DFT results

According to r²SCANh, Sr3Ge2O7 [I4/mmm] has a high-frequency dielectric constant of 3.74, a minimum optical phonon frequency at q = 0 of 106 cm^-1 and a top of the phonon spectrum at Γ with the LO–TO correction applied of 732 cm^-1.
According to r²SCANh, InCl2 [Pnna] has a high-frequency dielectric constant of 3.20, a minimum optical phonon frequency at q = 0 of 16 cm^-1 and a top of the phonon spectrum at Γ with the LO–TO correction applied of 349 cm^-1.
At the r²SCANh level, La4Ti5Te3O24 [P1] shows a high-frequency dielectric constant of 4.25, a minimum optical phonon frequency at q = 0 of 57 cm^-1 and a top of the phonon spectrum at Γ with the LO–TO correction applied of 833 cm^-1.
According to B3LYP, SiSeS [P21/c] has a high-frequency dielectric constant of 2.64, a minimum optical phonon frequency at q = 0 of 45 cm^-1 and a top of the phonon spectrum at Γ with the LO–TO correction applied of 587 cm^-1.
According to HSE06, on the structure from r²SCAN+U, TlMnF4 [C2/c] has a high-frequency dielectric constant of 3.02.
At the r²SCAN level, Zn2InSbO6 [R3] shows a high-frequency dielectric constant of 4.30, a minimum optical phonon frequency at q = 0 of 106 cm^-1 and a top of the phonon spectrum at Γ with the LO–TO correction applied of 706 cm^-1.
At the r²SCANh level, MgHgTe2 [R3m] shows a high-frequency dielectric constant of 7.78, a minimum optical phonon frequency at q = 0 of 29 cm^-1 and a top of the phonon spectrum at Γ with the LO–TO correction applied of 270 cm^-1.
At the r²SCAN level, Nd3AlO6 [Cmc21] shows a high-frequency dielectric constant of 3.86, a minimum optical phonon frequency at q = 0 of 72 cm^-1, a top of the phonon spectrum at Γ with the LO–TO correction applied of 769 cm^-1 and a mean infrared-active phonon frequency of 220 cm^-1.
According to r²SCAN0, α′H-Ca2SiO4 has a high-frequency dielectric constant of 2.82, a minimum optical phonon frequency at q = 0 of -106 cm^-1 and a top of the phonon spectrum at Γ with the LO–TO correction applied of 1082 cm^-1.
According to r²SCAN+U, forsterite (Mg2SiO4) [Pnma] has a high-frequency dielectric constant of 2.72, a minimum optical phonon frequency at q = 0 of 103 cm^-1 and a top of the phonon spectrum at Γ with the LO–TO correction applied of 1076 cm^-1.
At the r²SCANh level, Ba8In8O19 [Cm] shows a high-frequency dielectric constant of 4.14, a minimum optical phonon frequency at q = 0 of 56 cm^-1 and a top of the phonon spectrum at Γ with the LO–TO correction applied of 665 cm^-1.
At the r²SCAN0 level, Ba3In4O9 [R32] shows a high-frequency dielectric constant of 3.82, a minimum optical phonon frequency at q = 0 of -52 cm^-1 and a top of the phonon spectrum at Γ with the LO–TO correction applied of 717 cm^-1.
At the HSE06 level, Ni4CoO8 [C2/m] shows a high-frequency dielectric constant of 7.07, a minimum optical phonon frequency at q = 0 of 146 cm^-1, a top of the phonon spectrum at Γ with the LO–TO correction applied of 729 cm^-1, a mean infrared-active phonon frequency of 296 cm^-1 and a largest principal refractive index of 3.04.
According to HSE06, on the structure from r²SCAN+U, CuGa2O4 [I41/amd] has a high-frequency dielectric constant of 4.16.
At the HSEsol level, MgCd4Te5 [I-4m2] shows a high-frequency dielectric constant of 6.61, a minimum optical phonon frequency at q = 0 of 31 cm^-1 and a top of the phonon spectrum at Γ with the LO–TO correction applied of 284 cm^-1.
At the HSE06, on the structure from r²SCAN+U level, Li4CoF7 [F-43m] shows a high-frequency dielectric constant of 1.98.
At the r²SCAN level, AlN shows a high-frequency dielectric constant of 4.20, a minimum optical phonon frequency at q = 0 of 250 cm^-1 and a top of the phonon spectrum at Γ with the LO–TO correction applied of 924 cm^-1. When it is measured, the electronic permittivity is 4.6.
According to r²SCAN, BaPbSi2O6 [Cmcm] has a high-frequency dielectric constant of 3.19, a minimum optical phonon frequency at q = 0 of 51 cm^-1 and a top of the phonon spectrum at Γ with the LO–TO correction applied of 1159 cm^-1.
At the HSE06 level, cuspidine-type La4Ga2O9 shows a high-frequency dielectric constant of 3.51, a minimum optical phonon frequency at q = 0 of 65 cm^-1 and a top of the phonon spectrum at Γ with the LO–TO correction applied of 774 cm^-1.
According to HSE06, AgAlTe2 [I-42d] has a high-frequency dielectric constant of 7.12, a minimum optical phonon frequency at q = 0 of 34 cm^-1 and a top of the phonon spectrum at Γ with the LO–TO correction applied of 334 cm^-1.
At the r²SCANh level, beta-LuBO3 shows a high-frequency dielectric constant of 3.15, a minimum optical phonon frequency at q = 0 of 106 cm^-1 and a top of the phonon spectrum at Γ with the LO–TO correction applied of 1396 cm^-1.
According to r²SCAN, Cu3TaSe4 [I-42m] has a high-frequency dielectric constant of 12.53.
At the r²SCANh level, hexagonal YGaO3 [P63cm] shows a high-frequency dielectric constant of 3.73, a minimum optical phonon frequency at q = 0 of 104 cm^-1 and a top of the phonon spectrum at Γ with the LO–TO correction applied of 742 cm^-1.
At the HSEsol level, LiInSn2Se6 [Cc] shows a high-frequency dielectric constant of 5.59, a minimum optical phonon frequency at q = 0 of 30 cm^-1 and a top of the phonon spectrum at Γ with the LO–TO correction applied of 281 cm^-1.